Simulation summary

When TaNbSn in I4mm is calculated with r2SCAN, the calculated band-gap energy is 0.0 eV.
We ran Boltzmann equation in PET-MAD, on a structure that the potential relaxed and DFT didn't on KSbB<sub>2</sub>O<sub>6</sub> in R-3, #148 (temperature: 300) and found that its fractional contribution of the wave-like channel to κ<sub>ph</sub> at T = 300 K from the BTE using a machine-learning potential (MLP) is 4 %, its τ<sub>4ph</sub>⁻¹/τ<sub>tot</sub>⁻¹ for heat-carrying phonons at T = 300 K (machine-learned potential, Boltzmann equation) is 9 % and its cutoff MFP giving half of the total lattice thermal conductivity at 300 K by the BTE with a machine-learned force field is 37.3 nm.
When strontium fluoroiodide in P6<sub>3</sub>/mmc, #194 is calculated with r2SCAN, the E<sub>f</sub> is -3.1 eV/atom.
We ran r2SCAN+rVV10 on PbTl<sub>2</sub>SiS<sub>4</sub> in Cm, #8 and found that its ρ is 6.36 g/cm³, its decomposition energy (negative if stable) is 57 meV atom⁻¹ and its cohesive energy E<sub>c</sub> is 3.77 eV/atom. When PbTl2SiS4 (monoclinic, P21/c) is measured, the density is 6.203 g/cm³ (calculated from lattice parameters).
We ran r2SCAN+rVV10 on sodium tin bromide in R3c, #161 (remark: without LO-TO splitting) and found that its highest-frequency Γ mode without LO–TO splitting is 176 1/cm.
We ran r2SCAN+rVV10 on In<sub>2</sub>HgS<sub>2</sub> in P-3m1, #164 and found that its V/N is 28 Å³/atom.
When BiTl<sub>3</sub>As<sub>2</sub> in P3m1, #156 is calculated with r2SCAN, the V/N is 29 Å³/atom.
We ran phonons alone in r2SCAN, at 300 K on ScZrN2 in R-3m and found that its electronic mean free path ℓ at T = 300 K calculated with r²SCAN is 8.0 nm.
When PtBa in P6<sub>3</sub>/mmc, #194 (species: O2) is calculated with r2SCAN, the negative of the reaction energy for O<sub>2</sub> uptake is 9.34 eV per molecule and the O<sub>2</sub> mass uptake (step 1) is 1.6 %.
We ran HSE06 on LiCsS in P4/nmm, #129 and found that its calculated smallest direct band-gap energy E<sub>g</sub>,dir is 3.45 eV.
We ran PBEsol on IrTiSi in Pnma, #62 and found that its ω<sub>ln</sub> is 18.6 meV, its intrinsic London penetration depth is 104 nm, its intrinsic coherence length ξ<sub>0</sub> is 29 nm, its superconducting gap variation over the Fermi surface is 28 % and its twice the first moment of the Eliashberg function α²F(ω) is 383 meV².
We ran r2SCAN+rVV10 on SnIn<sub>3</sub>Sc<sub>3</sub>Se<sub>7</sub> in R3, #146 and found that its V/N is 25 Å³/atom.
We ran HSE06+D3 on SnPbI<sub>4</sub> in Pmm2, #25 and found that its net spin moment is 0.0 Bohr magnetons per atom.
When Bi<sub>2</sub>AgLa in P4/nmm, #129 is calculated with r2SCAN, the α²F-weighted log-average phonon energy from r2SCAN is 7.9 meV, the clean-limit London penetration depth (r2SCAN) is 54 nm, the ξ<sub>clean</sub> (r²SCAN) is 3250 nm and the twice the first moment of the Eliashberg function α²F(ω) is 39 meV².
When CaOsSi in P4/nmm is calculated with PBEsol, the ρ(300 K) for 8 nm × 8 nm wire is 48.8 μΩ·cm.
When Mg2Pt5Zn3 in Pmmm is calculated with r2SCAN, the ρ is 13.85 g/cm³, the decomposition energy (negative if stable) is 15 meV atom⁻¹, the cohesive energy E<sub>c</sub> is 4.37 eV/atom and the D(E<sub>F</sub>) is 0.21 per eV per atom.
When CaNbO<sub>4</sub>H in P2<sub>1</sub>, #4 is calculated with PBEsol, the calculated smallest direct band-gap energy E<sub>g</sub>,dir is 3.07 eV.
When OsLiAs in P4/nmm, #129 is calculated with r2SCAN+rVV10, the ρ is 9.24 g/cm³, the decomposition energy (negative if stable) is 174 meV atom⁻¹, the cohesive energy E<sub>c</sub> is 4.71 eV/atom and the D(E<sub>F</sub>) is 0.32 per eV per atom.
When lithium aluminum disulfide in Pna2<sub>1</sub>, #33 is calculated with r2SCAN (remark: without LO-TO splitting), the highest-frequency Γ mode without LO–TO splitting is 474 1/cm.
We ran r2SCAN with the coupling to phonons on LiSr2RhH6 in Fm-3m and found that its Sommerfeld constant γ from r2SCAN is 10.32 mJ/(mol K²).
When AlTcW<sub>2</sub>Si<sub>5</sub> in I4mm, #107 is calculated with r2SCAN, the net spin moment is 0.0 Bohr magnetons per atom.
When antimony selenobromide in Pnma, #62 is calculated with HSE06, the calculated smallest direct band-gap energy E<sub>g</sub>,dir is 2.10 eV.
When Ca<sub>2</sub>Si<sub>2</sub>I in R-3m, #166 is calculated with r2SCAN+rVV10, from the Fermi surface, the average Drude plasma frequency is 4.18 eV.
We ran r2SCAN, from the optical spectrum on CdCaLi in Cmcm, #63 and found that its ħω_p (Drude) is 3.80 eV.